Simulation summary

[HSE06] bixbyite In2O3 in Ia-3, Zn on In's site, C2-symmetric In site, charge +3, 2 unpaired electrons (remark: rough, as an atom is too loosely held to be harmonic): longitudinal force constant Φ_L(Zn–O) for the 2 O atoms nearest to Zn = 7.6 eV/Å², radial force constant per pair for the 3rd to 4th shortest Zn–O distances = 5.0 eV/Å², k_stretch(Zn–O) for the 5th–6th nearest O = 0.6 eV/Å²